1. a-InGaZnO$_{4}$, Ga atom (bonded to 4 O; 3.48 Å from the defect) at an O vacancy (charge +2; the missing O was bonded to 3 In; nearest metals In at 2.1 Å, In at 2.2 Å, In at 2.2 Å, Zn at 3.0 Å and In at 3.2 Å): DFT-r2SCAN (remark: such values missed their lab check; a learned potential made the glass) ⁷¹Ga quadrupole coupling C_Q (eQV_zz/h) -16.0 MHz, η$_{Q}$ 0.46
2. α-cristobalite SiO$_{2}$(101) slab with 4.9 Si-bound CH$_{3}$ per nm² of surface, N atom (in N2O; bonded to N, and to C of the surface) of reacted N2O (turned into CH3N2O (with CH3 from the slab, on Si)), coverage 0.61 per nm²: PBEsol ΔSCF on r2SCAN+rVV10 geometries (remark: not checked against measurements; other products may be lower; less sure, as electrons probably drifted into a level that the hole pulls down) N 1s CLS vs. N-bonded N in gas-phase N$_{2}$O -2.81 eV